First-principles data

Calculations on the silicon–rubidium neutral-atom pair in isolation (lowest unrestricted SCF solution located) with scalar-relativistic r²SCAN yield a net number of unpaired spins (0.2 Å apart) of 1, a net number of unpaired spins (0.25 Å apart) of 3, a net number of unpaired spins (0.3 Å apart) of 3, a net number of unpaired spins (0.35 Å apart) of 3, a net number of unpaired spins (0.4 Å apart) of 3 and a net number of unpaired spins (0.45 Å apart) of 3. With ωB97M-V/C-PCM//B3LYP-D4, we obtain for OH⁻-induced Si–O bond scission in Si(CH₃)₂F–OSiH₃ (low-k OSG cluster model) in aqueous solution (3 additional explicit water molecules, 1 M etchant, associative mechanism) (remark: this method missed its lab check; the change with temperature is unreliable) a log10 of the Eyring rate per bond in s⁻¹ (80 °C, 1 mol/L of etchant) of 4.2. With HSE06 on r²SCAN geometries, we obtain for an O atom (bonded to 2 In and 2 Zn; 3.47 Å from the defect) at an O vacancy (charge 0; the missing O was bonded to 1 Ga and 2 Zn; nearest metals Ga at 1.4 Å, Zn at 1.8 Å, Ga at 2.9 Å, Zn at 3.1 Å and Ga at 3.8 Å) in InGaZnO₄ (amorphous, low density, 5.53 g/cm³) (remark: such values missed their lab check; a learned potential made the glass) a quadrupole coupling C_Q of ¹⁷O of -3.32 MHz. Calculations on the initial uptake of RuO4 after the inhibitor ethanethiol (100 Pa; a layer with a one-molecule gap in each cell wherever it stays) on bare TiN(100) compared with a-Si₃N₄ terminated by 4.3 NH₂ and 4.3 NH groups per nm² (at 10 Pa precursor) with transition-state theory on r²SCAN+rVV10 (no better than guessing on published processes) (remark: this method missed its lab check on sticking probabilities; first steps on ideal surfaces, not a film's selectivity; one patch of a glass that a learned potential made; the limits are for a further step that takes 1 s or no time; the slab has a lower form; this approach missed its lab check on selectivity; uptake on TiN(100) is rough) yield a lower limit of log10 of the uptake rate on TiN(100) over that on Si3N4 (150 °C) of 7.5, a lower limit of log10 of the uptake rate on TiN(100) over that on Si3N4 (250 °C) of 6.9, a lower limit of log10 of the uptake rate on TiN(100) over that on Si3N4 (350 °C) of 6.4, a upper limit of log10 of the uptake rate on TiN(100) over that on Si3N4 (150 °C) of 10.4, a upper limit of log10 of the uptake rate on TiN(100) over that on Si3N4 (250 °C) of 9.2 and a upper limit of log10 of the uptake rate on TiN(100) over that on Si3N4 (350 °C) of 8.4.